Calculated properties

[r2SCAN meta-GGA] vacancy-compensated Ba-doped Pca2₁ Hf0.5Zr0.5O2, Ba on 3.12% of cation sites and vacancies on 1.56% of O sites, (001) film, +1% biaxial strain, Zr16Hf15BaO63 SQS cell, homogeneous polarization switching via the tetragonal phase (remark: not checked against measurements; the tetragonal structure is distorted): total energy change on polarization reversal with the dopant configuration frozen = 42.9 meV per formula unit, half of the polarisation reversal 2P_s along the c-axis = 41.9 μC/cm²
[DFT-LDA] 8-formula-unit CaTiO3 perovskite supercell with 4 Nd substituted for Ca and 4 Al for Ti, one special quasirandom structure, stress-free, space group P1, pseudo-cubic axes ordered a ≤ b ≤ c (remark: the same calculation in r2SCAN+rVV10 missed its lab check; the perovskite cell's tilts and polarity may come from its cation order; the cell is polar, so this may be a frozen ferroelectric's response): soft-mode frequency ωs in the a direction = 187 cm⁻¹, frequency of the soft mode polarized along b = 156 cm⁻¹, frequency of the c-polarised soft phonon = 172 cm⁻¹, fractional soft-mode contribution to ε_ion along a = 0.10, fractional soft-mode contribution to ε_ion along b = 0.12, soft-mode dielectric strength normalised to the sum over all polar phonons (E ∥ c) = 0.12
[rev-vdW-DF2] atomic N on the tetragonal WSi2(112) surface terminated by Si, N coverage 9.7 atoms/nm² (8 per cell), most weakly bound adatom at its most stable site, the rest staying adsorbed (remark: the layer reconstructs the surface, and other reconstructions may be lower; metastable, as a structure with one of the layer's atoms under the surface lies lower): height of N relative to the top atomic plane of the clean surface = 0.36 Å, closest nitrogen–silicon contact distance = 1.69 Å, closest nitrogen–tungsten contact distance = 2.28 Å, d(N–N) to the nearest other atom of the adlayer = 2.63 Å, net Bader charge of N = -1.91 e
[PBE0-D3(BJ)//ωB97X-D3(BJ)] gaseous Cr(CO)4(PMe3)⁺, quartet, cation of: tetracarbonyl(trimethylphosphine)chromium (remark: a ground state's spin is unsure): electronic energy difference E(doublet) − E(quartet) = 0.01 eV
[rev-vdW-DF2 with spin-orbit coupling] SnSSe (Se-Sn-S upward) on SnSe2, AbC BaC stacked heterobilayer, stacking listed bottom to top, anions in uppercase, layers strained to a common in-plane lattice constant (remark: not checked against measurements): energy of the valence band top at the Gamma point measured from the vacuum level above = -6.324 eV, share of the VBM partial charge density in layer 1 from the bottom = 87 %, share of the VBM partial charge density in layer 2 from the bottom = 13 %, E_CBM(M) − E_vac (top side) = -5.866 eV, CBM weight on layer 1 from the bottom = 65 %, CBM weight on layer 2 from the bottom = 35 %
[r2SCAN meta-GGA] Mo (space group Im-3m, No. 229), (100) cleavage through a layer of interstitial H, hydrogen sheet concentration 5.03/nm², equivalent to 1 in every 2 primitive planar cells, neutral supercell, split at an interlayer distance of 1.58 Å (remark: r2SCAN probably overstates the clean faces' magnetism): decohesion energy without relaxation at a separation of 0.25 Å beyond the equilibrium interplanar spacing = 0.351 J m-2, decohesion energy without relaxation at a separation of 0.45 Å beyond the equilibrium interplanar spacing = 0.953 J m-2, decohesion energy without relaxation at a separation of 0.65 Å beyond the equilibrium interplanar spacing = 1.671 J m-2, decohesion energy without relaxation at a separation of 0.9 Å beyond the equilibrium interplanar spacing = 2.575 J m-2, decohesion energy without relaxation at a separation of 1.4 Å beyond the equilibrium interplanar spacing = 4.109 J m-2, decohesion energy without relaxation at a separation of 2.2 Å beyond the equilibrium interplanar spacing = 5.456 J m-2
[r²SCAN+rVV10] short-circuited metal-insulator-metal stack of hexagonal wurtzite GaN(0001) with NiO2-terminated LaNiO3(001) on both sides, 8 cation planes thick, cubic perovskite LaNiO3 strained to fit the film, single domain, at the interface that the polarization points toward (remark: not checked against measurements; an electrode reconstructed; an interface reacted): d(outermost film cations–first electrode plane) = 1.98 Å, interface-plane rumpling on the electrode side = 0.58 Å, areal charge density σ of the nearer electrode half from Bader analysis = -5.36 e/nm², avg. Bader charge, outermost film N = -1.59 e, maximum protrusion of film nitrogen beyond the film's outermost cations = -0.58 Å
[G0W0@ωB97X-D3(BJ)//ωB97X-D3(BJ)] gaseous RhF(CO)2, name: dicarbonylfluororhodium (remark: not checked against measurements): vertical ionization energy from occupied level 1 (counted from the HOMO, degenerate levels as one) = 9.5 eV, vertical ionization energy from occupied level 2 (counted from the HOMO, degenerate levels as one) = 10.1 eV, vertical ionization energy from occupied level 3 (counted from the HOMO, degenerate levels as one) = 10.9 eV, vertical ionization energy from occupied level 4 (counted from the HOMO, degenerate levels as one) = 13.2 eV, vertical ionization energy from occupied level 5 (counted from the HOMO, degenerate levels as one) = 13.8 eV, vertical ionization energy from occupied level 6 (counted from the HOMO, degenerate levels as one) = 16.7 eV
[LC-ωPBE-D3(BJ)/SMD//B3LYP-D4] the aqueous cleavage of the Si-N bond of SiF2-NH in the ring SiF2NH(SiH2NH)3 (a cluster model of silicon nitride) by H3PO4, 3 further explicit waters, etchant at 1 mol/L, associative path (remark: this method missed its lab check): Gibbs free energy of the reactant complex relative to the separated reactants at 25 °C = 23.2 kJ/mol, ΔG at 25 °C from the separated reactants to the first transition state (Si–O bond formation with hydrogen transfer) = 45.7 kJ/mol, ΔG for forming the first intermediate, an adduct, from the separate reactants at 25 °C = -15.7 kJ/mol, free energy of intermediate 2 (an adduct) with respect to the isolated reactants at 25 °C = -11.8 kJ/mol, Gibbs free energy change ΔG on going from the separated reactants to the second TS (Si–N scission) at 25 °C = 24.8 kJ/mol, ΔG of the product complex vs. separated reactants (25 °C) = -42.4 kJ/mol
[r2SCAN meta-GGA] cubic Y2O3, Al replacing Y adjacent to N replacing O, charge +4, C1 symmetry, local vibrational mode: the 3rd highest of 6 (remark: its lab check passed, but had no case like this): harmonic isotopic shift on replacing ¹⁶O with ¹⁸O at a site 1.73 Å from the defect's Al = -16.4 cm⁻¹
[DFT (PBEsol)] α-cristobalite SiO2(101) with 4.9 single silanols per nm², band of the twist of CH2 bonded to two C (mixed with the bend of CH bonded to two C and Ir; the lower in wavenumber of 2 such; one mode per cell) at the reacting site after the step O-H* + Ir(MeCp)(chd) → O-Ir(chd)* + MeCpH (chd = 1,3-cyclohexadiene), 1.6 nm² cell (remark: not checked against measurements; the product may have lower forms; rough, from few k-points): IR band intensity per simulation cell (sum over both field directions parallel to the surface) = 24 km/mol
[LDA on r²SCAN+rVV10 geometries] a free-standing (111) film of 10 cation layers cut from polar orthorhombic (Pca21) ZrO2, polar axis c, with 4 H2O taken up on each face and 1 × (H⁺ taken off on the positive face and H⁺ added on the negative face) per 46 Å² cell (remark: not checked against measurements; the bare film is only metastable): reaction energy per cell of the bare film taking up H2O (negative when exothermic) = -13.857 eV
[r2SCAN meta-GGA] diamond-cubic Ge (space group Fd-3m), N on Ge's site next to Sn on Ge's site, in its lowest form at each charge: relaxation volume (charge state +1, electron reservoir at the VBM) = -13.3 Å3, relaxation volume (charge state +1, electron reservoir at the CBM) = -5.9 Å3, change in formation energy per unit tensile biaxial strain in the (001) plane for charge state +1 with the Fermi level at the valence band maximum = 78 meV/%, lowest slope of formation energy vs. tensile strain among defect orientations, uniaxial stress along [110], charge +1, Fermi level at the valence band maximum = 36 meV/%, maximum strain derivative of the defect formation energy over orientations, uniaxial tension along [110], charge state +1, Fermi level at the VBM = 40 meV/%
[HSE06 on r²SCAN geometries] amorphous In-Zn-O with In:Zn = 2:1, O atom (bonded to 3 In at 2.03 to 2.13 Å), undefected host, quenched structure no. 6 (remark: such values missed their lab check; a learned potential made the glass): ¹⁷O C_Q = 5.17 MHz
[r2SCAN meta-GGA] glassy Ga2O3, O atom (bonded to 3 Ga; 3.71 Å from the defect) at interstitial H (charge -1; as a hydroxyl; nearest metals Ga at 2.4 Å, Ga at 2.4 Å, Ga at 2.6 Å, Ga at 2.6 Å and Ga at 2.6 Å) (remark: not checked against measurements; a learned potential made the glass; metals trap two of the electrons; includes a lasting rearrangement of the glass; without the cell's charged background, about 0.2 eV higher per unit of positive charge; with the core hole its sign may differ): initial-state O 1s core-level shift (CLS) from the mean O binding energy in the defect-free film = 0.30 eV, initial-state ΔBE(O 1s) vs. the same atom without the defect = 0.03 eV
[r²SCAN+rVV10] amorphous Ta2O5 bearing 4.7 OH per nm², with adsorbed CF2, intact molecule, surface coverage 0.79 nm^-2 (remark: one small patch, and a learned potential made the glass; the surface is metastable, as it has a lower form; at best metastable, as a reacted form is lower in r2SCAN+rVV10; a bond of the surface opens): surface distortion energy = 2.82 eV, distortion energy of the adsorbate, E_dist,ads = 0.22 eV, interaction energy of adsorbate and substrate frozen in their adsorbed geometries = -4.46 eV, nonlocal dispersion contribution to the adsorption energy = -0.20 eV, zero-point vibrational energy difference upon adsorption = 0.12 eV, largest harmonic wavenumber of the adsorbed species = 1140 cm⁻¹
[harmonic transition-state theory on optB88-vdW//rev-vdW-DF2] the reaction HfCp2Cl* → HfCp2* + Cl* on Si-terminated HfSi(210) (axes b < c < a) (remark: the same calculation in rev-vdW-DF2 missed its lab check on barriers): log10 of the rate constant of the forward reaction in s⁻¹ at 200 °C = 5.3, log10 of the rate constant of the forward reaction in s⁻¹ at 300 °C = 6.8, log10 of the rate constant of the forward reaction in s⁻¹ at 400 °C = 7.9, log10 of the reverse rate coefficient in s⁻¹ per surface site at 300 °C, for unit coverages of the reacting species = 13.1
[PBEsol on HSE06 geometries] a-SiO2/a-InGaZnO4 stack, interstitial H (charge +1; 2.5 Å into the amorphous InGaZnO4 from the interface; nearest its centre are H at 0.0 Å, O at 1.0 Å and O at 1.7 Å) in a stack (remark: atoms' shifts narrowly missed their lab check; one small model of the interface): initial-state contribution to the defect-induced Ga 2p binding-energy shift of an atom 3.3 Å from the defect's center = 0.09 eV, initial-state contribution to the defect-induced O 1s binding-energy shift of an atom 3.4 Å from the defect's center = 0.13 eV, initial-state contribution to the defect-induced Ga 2p binding-energy shift of an atom 3.5 Å from the defect's center = 0.15 eV, initial-state contribution to the defect-induced O 1s binding-energy shift of an atom 3.5 Å from the defect's center = 0.16 eV
[r²SCAN-D4/SMD//B3LYP-D4] Si–H bond of the cluster SiH(NH2)2–H (hydrogen-rich nitride/polysilazane model) oxidized by aqueous H2O2, microsolvated by 3 additional H2O, c(etchant) = 1 mol/L, oxidation in multiple steps (remark: this method missed its lab check): Gibbs free energy of the fourth transition state (3 H transfers) relative to the separated reactants at 25 °C = 4.5 kJ/mol, ΔG(separated reactants → adduct Int4) at 25 °C = -50.1 kJ/mol, Gibbs energy of the fifth transition state relative to the separated reactants (H-O forms, Si-H breaks and O-O breaks, 25 °C) = -35.1 kJ/mol, ΔG of the product complex vs. separated reactants (25 °C) = -480.4 kJ/mol
[r²SCAN ΔSCF] amorphous Ga-Zn-O with Ga:Zn = 1:1, Ga atom (with a share of the trapped electrons; neighbours O at 1.80 and 1.90 Å; H at 2.14 Å; nearest metal Zn at 2.35 Å; 1.85 Å from the defect) at an O vacancy holding one H (charge -1; as H on metal; the missing O was bonded to 2 Ga and 1 Zn; nearest metals Ga at 1.8 Å, Ga at 1.8 Å, Zn at 2.4 Å, Zn at 3.0 Å and Zn at 3.3 Å) (remark: not checked against measurements; a learned potential made the glass; metals trap two of the electrons; without the cell's charged background, about 0.2 eV higher per unit of positive charge): XPS chemical shift ΔEb of the Ga 2p level relative to its mean in the defect-free film = -0.54 eV
[ωB97X-D3(BJ)] gaseous GaMe2(iPr-amd)⁺, doublet, cation of: (N,N'-diisopropylacetamidinato)dimethylgallium: Ga partial atomic charge (Hirshfeld) = 0.50 e, Hirshfeld partial charge on each Me ligand = -0.11 e, Hirshfeld partial charge of the N,N'-diisopropylacetamidinate (amd) ligand = 0.72 e, Hirshfeld Nα − Nβ for the Ga atom = 0.01, Hirshfeld fragment spin population per methyl ligand = 0, Hirshfeld spin population on the N,N'-diisopropylacetamidinato ligand = 0.99
[r2SCAN meta-GGA] NiSi (space group Pnma), Sb migration by the vacancy mechanism, on Si's site, paired with a vacancy of Si, axes b < a < c, rich limits set by the pure elements or spontaneous vacancies, ignoring other compounds (remark: this method missed its lab check; an upper bound; diffusion in real samples may be far faster): Q with thermal equilibrium vacancies (Ni-rich limit) = 1.67 eV, Q with thermal equilibrium vacancies (Si-rich limit) = 2.62 eV
[harmonic transition-state theory on r²SCAN+rVV10//rev-vdW-DF2] Al(CH3)3* dissociation to Al(CH3)2* + CH3* on Rh-precovered RhAl(110) (Al/Rh termination, 15.8 Rh adatoms nm⁻²), cell cross-section 1.01 nm^2 (remark: the same calculation in rev-vdW-DF2 missed its lab check on clean surfaces' barriers; an adsorbed state may be short-lived; only an estimate, as no saddle converged; further bonds break past the saddle): log10 of the reverse rate coefficient in s⁻¹ per surface site at 300 °C, for unit coverages of the reacting species = 9.8
[PBEsol on HSE06 geometries] ordered Hf0.5Zr0.5O2 (space group Pc, No. 7), La replacing Zr adjacent to La replacing Zr, polar orthorhombic phase, Hf and Zr in alternate (001) planes, charge -1, spin 1/2, about C1 symmetry, nucleus: Zr with 7 O at 2.02 to 2.28 Å, 2.12 Å from the atom with the most spin (remark: this charge is never the stable one): quadrupolar coupling constant of ⁹¹Zr = 40.2 MHz, local spin population from Voronoi analysis = -0.009 electrons